Calculated properties

Compound  Symmetry  Case  Functional  Remark  Result  experiment
hydroxylated m-HfO₂(-111) with terminal and bridging OH coverages of 2.3 and 2.3 nm⁻², respectively  -  etch step *Hf + *OH + HBr(g) → *Hf-Br + H2O(g) (HBr turning OH into H2O), A = 1.31 nm² per surface cell  rev-vdW-DF2//r2SCAN+rVV10  not checked against measurements  E_ads before reaction (negative = bound) -0.52 eV; overall reaction energy, separated reactants to separated products -0.42 eV; energy of the adsorbed products relative to the separated reactants, before desorption -1.50 eV; energy of the desorbed gaseous product relative to its adsorbed state 1.08 eV  -
Si (Fd-3m) with In on 3.12% of the Si sites (1.5×10²¹ cm⁻³)  -  periodic array of neutral dopants, at the undoped r2SCAN lattice, no spin-orbit coupling  r2SCAN meta-GGA  not checked against measurements  EV − EF 0.344 eV; depth of the Fermi level below the CBM 0.925 eV  -
c-[C(C(C)(CH₂))CCHC(CH₂)CHCH]* + O* → c-[C(C(C)(CH₂))CCC(CH₂)CHCH]* + OH* on Ru(10-15)  -  -  rev-vdW-DF2  -  C–H distance in the transition state, breaking bond 1.51 Å; dTS(H-O), forming bond 1.31 Å; magnitude of the imaginary frequency at the transition state in the rigid-slab approximation 1656 cm^-1; q_ads(TS), net Bader charge -2.24 e; ZPE difference between transition state and initial state -0.15 eV  -
TiO₂ (rutile)  -  (110) film clamped to the lattice of WO2, space group Imma  DFT-LDA  not checked against measurements  ΔE_strain relative to the unstrained structure 182.3 meV per formula unit; in-plane stress (σxx + σyy)/2 (tensile positive) -6.8 GPa; in-plane strain εa imposed through the basal lattice constant (tensile > 0) 6.77 %; c-parameter misfit strain imposed on the film plane (+ tensile, − compressive) -5.62 %  -
cubic HfN  Fm-3m, #225  -  PBEsol on r2SCAN geometries  -  formation energy per atom -1.88 eV/atom  formation enthalpy -88.2 kcal/mol (B1, 298 K)
the reaction Ti(NH3)Br3* → Ti(HBr)(NH2)Br2* on N/Ti-terminated TiN(100)  -  -  harmonic transition-state theory on RPBE//rev-vdW-DF2  further bonds break past the saddle  log10(kf/s⁻¹) at 200 °C -2.2; log10(kf/s⁻¹) at 300 °C 0.5; log10(kf/s⁻¹) at 400 °C 2.4; base-10 logarithm of the reverse reaction rate constant in s⁻¹ at 300 °C 10.3  -
gaseous WCl5(PMe3)  -  name: pentachloro(trimethylphosphine)tungsten  ωB97X-D3(BJ)  -  ZPVE 3.351 eV  -
gaseous GaCl(NH2)2  -  name: diamidochlorogallium  ωB97M-V//ωB97X-D3(BJ)  not checked against measurements  adiabatic ionization energy 9.33 eV; electron affinity E(optimized neutral) − E(optimized anion) 0.40 eV; vertical detachment energy of the anion 1.82 eV  -
As substituting for Si at the (112)[1-10] symmetric tilt grain boundary in C11b WSi2  -  substituting for Si on the boundary plane, one solute atom per 0.82 nm²  r2SCAN meta-GGA  not checked against measurements; the solute relaxes over 1 Å off that site  segregation energy from substitutional solution in the WSi₂ bulk (negative when the solute is bound) -0.80 eV  -
bare Mo(110)  -  O atom (bonded to H and C, and to 2 Mo of the surface) of intact adsorbed iPrOH, coverage 0.89 per nm²  RPBE ΔSCF on r2SCAN+rVV10 geometries  not checked against measurements  core-level O 1s binding-energy shift (relative to O bonded to H and C in gaseous iPrOH, after adding the adsorbate-free surface's work function) -0.33 eV  -
N on O's site in amorphous Ga-Zn oxide (Ga:Zn = 5:1)  -  at an O site originally bonded to Ga at 1.79 Å, Ga at 1.88 Å, Ga at 1.91 Å, Fermi level at the conduction band minimum, against ½N2 and ½O2  HISS  a learned potential made the glass; not checked against measurements, and a related check on crystals missed; a single hole may be bound too weakly; one site in one model  formation energy in charge state 0 4.72 eV  -
the sublimation 1/2 Al2(C6H9F3NO)2(Me)4(s) → AlC8F3H15NO(g) (C6H9F3NO has SMILES CC(C)(C)N=C([O-])C(F)(F)F)  -  molecular crystal, space group P21/c, 2 formula units per primitive cell, an ordered model of a disordered crystal  rev-vdW-DF2  this method missed its lab check on differences between like compounds; this functional's sublimation energies depend on the pseudopotentials  electronic sublimation energy (no vibrational corrections) 96.1 kJ/mol; ΔH_sub(298 K) estimated as ΔE_static − 2RT 91.1 kJ/mol  -